Calculated properties

| Crystal | Space group | Method | Onset of direct absorption at 1 per μm [eV] | Calculated onset above band gap [eV] | Onset of direct absorption at 10 per μm [eV] | Direct absorption at 589 nm [per μm] | Efficiency of an ideal solar cell 0.5 μm thick by direct absorption [%] |
|---|---|---|---|---|---|---|---|
| anatase HfO2 | - | r²SCAN shifted to the HSE06 gap | 6.39 | 0.26 | 6.69 | 0.00 | 0.0 |
| Ba3Cu3Sc4O12 | I4/mcm | r²SCAN shifted to the HSE06 gap | 3.84 | 0.87 | 3.91 | 0.00 | 0.2 |
| YPS4 | I41/acd | r²SCAN shifted to the HSE06 gap | 3.27 | 0.07 | 4.12 | 0.00 | 2.2 |
| Rb4InBr5 | I4 | r²SCAN+rVV10 shifted to the HSE06 gap | 3.92 | 0.02 | 3.92 | 0.00 | 0.1 |
| Na2SrZn2S4 | C2/m | r²SCAN shifted to the HSE06 gap | 3.54 | 0.24 | 4.38 | 0.00 | 1.3 |
| PdC6N4H8Cl2 | P-1 | r²SCAN+rVV10 shifted to the HSE06 gap | 4.07 | 0.35 | 5.69 | 0.00 | 0.1 |
| Ca3Co2Te2O12 | P1 | r²SCAN+U shifted to the HSE06 gap | 3.02 | 0.11 | 3.11 | 0.00 | 4.1 |
| NaAgGa2S4 | I-4 | r²SCAN shifted to the HSE06 gap | 3.07 | 0.13 | 3.93 | 0.00 | 3.9 |
| La3ZnAlSe7 | P63 | r²SCAN+rVV10 shifted to the HSE06 gap | 3.08 | 0.41 | 3.49 | 0.00 | 3.8 |
| LiMgPaS4 | Imma | r²SCAN shifted to the HSE06 gap | 3.09 | 0.16 | 3.28 | 0.00 | 3.5 |
| C8H8N2S | P-1 | r²SCAN+rVV10 shifted to the HSE06 gap | 3.01 | 0.06 | 3.08 | 0.00 | 4.4 |
| BiC3N3H6S6 | P-1 | r²SCAN shifted to the HSE06 gap + SOC | 2.84 | 0.08 | 3.00 | 0.00 | 6.2 |
| BaHAsO4·H2O | Pbca | r²SCAN shifted to the HSE06 gap | 6.59 | 0.43 | 7.23 | 0.00 | 0.0 |
| K2Cr2SnS6 | C2/m | r²SCAN shifted to the HSE06 gap | 2.80 | 0.19 | 3.03 | 0.00 | 6.4 |
| C5H4OS3 | P21/c | r²SCAN+rVV10 shifted to the HSE06 gap | 3.64 | 0.07 | 3.70 | 0.00 | 0.7 |
| K2NaH2Cl | P4/mmm | r²SCAN shifted to the HSE06 gap | 5.33 | 1.92 | 5.64 | 0.00 | 0.0 |
| pekovite (SrSi2B2O8) | - | r²SCAN shifted to the HSE06 gap | 8.51 | 1.06 | 8.93 | 0.00 | 0.0 |
| CaLaB5O10 | P21/c | r²SCAN shifted to the HSE06 gap | 7.41 | 0.11 | 8.00 | 0.00 | 0.0 |
| AcAgMo2O8 | P-3m1 | r²SCAN shifted to the HSE06 gap | 4.84 | 0.03 | 4.87 | 0.00 | 0.0 |
| YSI | Pmmn | r²SCAN+rVV10 shifted to the HSE06 gap | 3.78 | 0.26 | 3.96 | 0.00 | 0.3 |
| Y3CuSiS7 | P63 | r²SCAN shifted to the HSE06 gap | 3.19 | 0.45 | 3.72 | 0.00 | 2.7 |
| Na2CaNpO4 | P2/m | r²SCAN shifted to the HSE06 gap | 3.58 | 0.51 | 3.67 | 0.00 | 1.1 |
| Ca2Fe2O5 | Fmmm | r²SCAN+U shifted to the HSE06 gap | 3.62 | 0.63 | 4.19 | 0.00 | 0.9 |
| Al2(SeO4)3 | R-3 | r²SCAN shifted to the HSE06 gap | 6.33 | 0.64 | 6.73 | 0.00 | 0.0 |
| BaGeS3 | P21/c | r²SCAN+rVV10 shifted to the HSE06 gap | 3.68 | 0.22 | 3.98 | 0.00 | 0.6 |
| C15H10Cl3NO2 | P-1 | r²SCAN+rVV10 shifted to the HSE06 gap | 3.51 | 0.08 | 3.51 | 0.00 | 1.2 |
| ZnNiFe4O8 | R3m | r²SCAN+U shifted to the HSE06 gap | 3.38 | 0.63 | 3.47 | 0.00 | 1.6 |
| NaGeSbO5 | Pna21 | r²SCAN shifted to the HSE06 gap | 4.96 | 0.51 | 5.63 | 0.00 | 0.0 |
| RbIn(PO4)(OH) | P43212 | r²SCAN shifted to the HSE06 gap | 6.21 | 0.79 | 6.97 | 0.00 | 0.0 |
| NH4KI2 | I41/amd | r²SCAN shifted to the HSE06 gap | 4.73 | 0.01 | 5.49 | 0.00 | 0.0 |
| Hf2ON2 | C2/c | r²SCAN shifted to the HSE06 gap | 3.53 | 0.16 | 3.82 | 0.00 | 1.1 |
| K2AcPuO6 | P21/c | r²SCAN shifted to the HSE06 gap | 3.41 | 0.19 | 3.59 | 0.00 | 1.7 |